## Ge5 Si3 Sn2 (space group C2, monoclinic), neutral native Ge interstitial, supercell size: 30 atoms
HSE06 hybrid DFT results
remark: doubtful: the step to a band edge, which was taken from another method's bands, may not hold here
computed energy gap between occupied and unoccupied states: 0.000 eV